[r²SCAN] La3BS6 [Cmc21], at 300 K: median mean free path (MFP) of heat-conducting phonons = 58 nm, median group speed of heat-conducting phonon modes = 2.2 km s⁻¹, median phonon lifetime (heat-carrying modes) = 20 ps
[r2SCAN+U] tetragonal AlCrMoO6 [P4_2nm]: mean phonon frequency ⟨ω⟩ for Al atoms = 393 cm-1, mean phonon frequency ⟨ω⟩ for Cr atoms = 309 cm-1, mean phonon frequency ⟨ω⟩ for Mo atoms = 260 cm-1, mean phonon frequency ⟨ω⟩ for O atoms = 485 cm-1
[HSE06] BaSi2O5 [Pnma], Ba 3d5/2 core level: binding energy below the valence band edge = 773.18 eV
[HSE06] EuVO4 [I41/amd]: optical dielectric constant = 3.89, refr. index = 1.97, refractive index anisotropy (Δn) = 0.209, reflectance in the transparent region below the gap = 0.107, clamped-ion polarisability = 9.78 Å³ per formula unit
[r2SCAN+U] FeTiF6 [P-1]: hull distance = 0.0 meV atom⁻¹, ρ_calc = 3.36 g/cm3
[r²SCAN] Sb5O6(PO4) [P212121]: maximum polar-mode LO frequency ωLO = 1068 cm-1
[r²SCAN] γ-zinc phosphate [P2_1/c]: hull distance = 0.0 meV atom⁻¹, atomization energy per atom = 4.74 eV atom⁻¹, ρ_calc = 4.02 g/cm3 [experiment: Zn3(PO4)2 (monoclinic): density 4 g/cm³ (288 K)]
[r²SCAN] sulvanite-type copper niobium selenide: constant-volume specific heat capacity at 298 K = 0.314 J/(g K)
[r²SCAN] SrSO3 [P21/m] (remark: without LO-TO splitting): highest phonon wavenumber at q = 0 (without LO–TO splitting) = 977 cm-1
[r2SCAN+rVV10 and r2SCAN] orthorhombic RbYbBr3 [Pnma]: electron Fröhlich coupling constant = 2.70, polaronic binding energy of a conduction electron = 43 meV, effective mass of the electron polaron = 0.55 mₑ, average LO phonon energy = 15 meV
[r2SCAN and HSE06] monoclinic KGdP4O12 [C2/c]: optical dielectric constant = 2.55, refr. index = 1.60, refractive index anisotropy (Δn) = 0.011, reflectance in the transparent region below the gap = 0.053, clamped-ion polarisability = 19.4 Å³ per formula unit, maximum polar-mode LO frequency ωLO = 1352 cm-1
[r²SCAN] rhombohedral NH4MnAs3S6 [R3]: mean phonon frequency ⟨ω⟩ for N atoms = 576 cm-1, mean phonon frequency ⟨ω⟩ for H atoms = 1687 cm-1, mean phonon frequency ⟨ω⟩ for Mn atoms = 134 cm-1, mean phonon frequency ⟨ω⟩ for As atoms = 167 cm-1, mean phonon frequency ⟨ω⟩ for S atoms = 221 cm-1
[r²SCAN] columbite-type MgV2O6 [Pbcn], at 300 K: ω at 50% κph accumulation (100 nm grains) = 103 cm-1, ω at 90% κph accumulation (100 nm grains) = 299 cm-1
[r²SCAN] rhombohedral BaAl2Sb2O7 [R32]: maximum polar-mode LO frequency ωLO = 1019 cm-1
[r2SCAN+U] trigonal ZnFeIrO6 [P-31c]: one-dimensional rms displacement of Zn atoms at 0 K = 0.045 Å, one-dimensional rms displacement of Fe atoms at 0 K = 0.039 Å, one-dimensional rms displacement of Ir atoms at 0 K = 0.027 Å, one-dimensional rms displacement of O atoms at 0 K = 0.054 Å
[r2SCAN+SOC] monoclinic MgZnSe2 [Cm], free carriers (electrons): thermoelectric power (TEP) at 300 K with doping of 1e+18 per cubic centimetre = -274 μV K⁻¹, thermoelectric power (TEP) at 300 K with doping of 1e+19 per cubic centimetre = -107 μV K⁻¹, thermoelectric power (TEP) at 300 K with doping of 1e+20 per cubic centimetre = -28 μV K⁻¹
[r²SCAN] monoclinic Y4Al4O11 [Pm]: centre wavenumber of the strongest Raman band = 142 cm-1, % of total integrated Raman intensity in the dominant peak = 16, Raman efficiency of the strongest peak = 360 ×10⁻⁹ per cm per sr, summed Raman efficiency ΣS_i (all peaks) = 2300 ×10⁻⁹ per cm per sr, average ion-clamped dielectric constant = 4.65
[r2SCAN+SOC] monoclinic AgZn2GaSe4 [Pm] (remark: The undoped crystal's own electrons and holes change the coefficient by 10 μV/K or more up to 10¹⁹ per cm³ at 300 K, up to 10²⁰ at 600 K and up to 10²⁰ at 900 K, and the second set's often at heavier doping and lower temperature too. Those values, of which some even have their sign reversed, hang on the gap, and on giving electrons and holes the same relaxation time. r2SCAN usually makes a gap too narrow. HSE06 gives these bands a gap of 0.53 eV): intrinsic carrier concentration at 300 K = 1.6e+18 cm^-3, intrinsic carrier concentration at 600 K = 7.3e+18 cm^-3, intrinsic carrier concentration at 900 K = 1.8e+19 cm^-3
[HSE06+SOC] monoclinic AgAlTeSe [Cc], holes: thermoelectric power (TEP) at 900 K with doping of 1e+18 per cubic centimetre = 690 μV K⁻¹, thermoelectric power (TEP) at 900 K with doping of 1e+19 per cubic centimetre = 493 μV K⁻¹, thermoelectric power (TEP) at 900 K with doping of 1e+20 per cubic centimetre = 304 μV K⁻¹, thermoelectric power (TEP) at 900 K with doping of 1e+21 per cubic centimetre = 143 μV K⁻¹
[HSE06+SOC] cubic sodium chlorate, free carriers (electrons) (remark: The electrons are so heavy that they may hop rather than move in bands, which the calculation assumes): thermoelectric power (TEP) at 300 K with doping of 1e+18 per cubic centimetre = -808 μV K⁻¹, thermoelectric power (TEP) at 300 K with doping of 1e+19 per cubic centimetre = -610 μV K⁻¹, thermoelectric power (TEP) at 300 K with doping of 1e+20 per cubic centimetre = -411 μV K⁻¹, thermoelectric power (TEP) at 300 K with doping of 1e+21 per cubic centimetre = -212 μV K⁻¹
[r2SCAN+rVV10] spinel MgSc2Te4, evaluated at temperature T = 600 K: lattice contribution to the thermal conductivity = 1.8 W m⁻¹ K⁻¹, kL (no isotope scattering) = 1.8 W m⁻¹ K⁻¹, lattice contribution to the thermal conductivity with 100 nm grains = 1.2 W m⁻¹ K⁻¹, lattice thermal diffusivity (D_lat) = 1.4 mm²/s, constant-volume heat capacity = 1.31 MJ/(m³ K), Cv-weighted anharmonic phonon linewidth as % of frequency = 3.5
[r2SCAN+SOC] CsCuS4 [P212121], holes (remark: The holes are so heavy that they may hop rather than move in bands, which the calculation assumes): thermoelectric power (TEP) at 300 K with doping of 1e+18 per cubic centimetre = 749 μV K⁻¹, thermoelectric power (TEP) at 300 K with doping of 1e+19 per cubic centimetre = 550 μV K⁻¹, thermoelectric power (TEP) at 300 K with doping of 1e+20 per cubic centimetre = 353 μV K⁻¹, thermoelectric power (TEP) at 300 K with doping of 1e+21 per cubic centimetre = 160 μV K⁻¹
[r2SCAN+SOC] B20 ruthenium monosilicide (remark: The undoped crystal's own electrons and holes change the coefficient by 10 μV/K or more up to 10¹⁹ per cm³ at 300 K, up to 10²¹ at 600 K and up to 10²¹ at 900 K, and the second set's often at heavier doping and lower temperature too. Those values, of which some even have their sign reversed, hang on the gap, and on giving electrons and holes the same relaxation time. HSE06 gives these bands a gap of 0.64 eV): thermoelectric power of the undoped crystal at 300 K with density-of-states scattering = 186 μV K⁻¹, thermoelectric power of the undoped crystal at 600 K with density-of-states scattering = 68 μV K⁻¹, thermoelectric power of the undoped crystal at 900 K with density-of-states scattering = 57 μV K⁻¹
[HSE06+SOC] chalcopyrite BeSnAs2 [I-42d], holes: maximum power factor per unit relaxation time (PF/τ) at 300 K = 6.8 ×10¹⁰ W/(m K² s), maximum power factor per unit relaxation time (PF/τ) at 600 K = 26 ×10¹⁰ W/(m K² s), maximum power factor per unit relaxation time (PF/τ) at 900 K = 52 ×10¹⁰ W/(m K² s)